amorphous indium-zinc oxide (1:3 In:Zn), O atom (neighbours Zn at 1.95 Å (which has 4 O), Zn at 2.05 Å (5 O), In at 2.14 Å (4 O), In at 2.27 Å (6 O); 1.93 Å from the defect) at an O vacancy (charge +2; the missing O was bonded to 1 In and 3 Zn; nearest metals Zn at 2.3 Å, In at 2.3 Å, Zn at 2.6 Å, Zn at 2.7 Å and Zn at 2.7 Å); LAK with a full core hole on r2SCAN geometries (remark: such values missed their lab check; a learned potential made the glass); defect-induced shift of the same atom's O K-edge onset -0.33 eV; O K-edge XAS centroid shift vs. the same atom in the defect-free structure -0.18 eV
amorphous In-Zn oxide (In:Zn = 5:1), O atom (of a hydroxyl; neighbours Zn at 2.17 Å (which has 5 O), In at 2.19 Å (5 O), In at 2.34 Å (6 O); H at 0.969 Å; 0.97 Å from the defect) at interstitial H (charge +1; as a hydroxyl; nearest metals Zn at 2.5 Å, In at 2.6 Å, In at 2.6 Å, In at 3.0 Å and Zn at 3.2 Å); r2SCAN with half a core hole (remark: such values missed their lab check; a learned potential made the glass); defect-induced shift of the same atom's O K-edge onset 2.23 eV; O K-edge XAS centroid shift vs. the same atom in the defect-free structure 1.23 eV